{"compound": "rutile-type VF2", "system": "neutral F vacancy (Vac_F), 24-atom supercell at +0.5% (001) epitaxial strain", "method": "DFT-PBE", "computed largest spacing between adjacent energy levels near the Fermi level [eV]": 0.386, "computed HOMO-LUMO gap [eV]": 0.000}
{"compound": "LiC", "space_group": "No. 71", "system": "Ga incorporated on the C sublattice (Ga_C), -1.5% (100) epitaxial strain, dopant fraction 1/16", "method": "DFT-PBE", "remark": "doubtful: the moment doesn't fit the electron count, so bands are partly filled on this k-mesh", "computed largest spacing between adjacent energy levels near the Fermi level [eV]": 0.533, "computed HOMO-LUMO gap [eV]": 0.000}
{"compound": "Ge3Si3N8", "space_group": "No. 146", "method": "DFT-PBE", "computed largest spacing between adjacent energy levels near the Fermi level [eV]": 3.183, "computed HOMO-LUMO gap [eV]": 3.183}
{"compound": "W2SSe3", "space_group": "P3m1", "method": "HSE06@PBE", "computed largest spacing between adjacent energy levels near the Fermi level [eV]": 1.276, "computed HOMO-LUMO gap [eV]": 1.276}